DFT results

At the r2SCAN+rVV10 level, ScAgCs2Br6 (Fm-3m) shows a band centre from the valence band top (filled shells, Br 4p) of -1.75 eV.
At the r2SCAN+rVV10 level, Cs2PbMgI6 (Fm-3m) shows a band centre from the valence band top (filled shells, I 5p) of -1.22 eV.